Calculated properties

Calculations on a Zn atom (neighbours O at 1.90, 1.96, 1.98 and 2.05 Å; nearest metal Zn at 3.07 Å; 2.46 Å from the defect) at interstitial H (charge +1; as a hydroxyl; nearest metals Zn at 2.5 Å, Zn at 2.5 Å, In at 2.8 Å, Zn at 3.4 Å and In at 3.5 Å) in reduced-density amorphous InGaZnO4 (ρ = 5.53 g cm⁻³) with HSE06 ΔSCF on r²SCAN geometries (remark: not checked against measurements; a learned potential made the glass; without the cell's charged background, about 0.2 eV higher per unit of positive charge) yield a ΔE_B(Zn 2p) with respect to the pristine-film Zn average of 0.09 eV.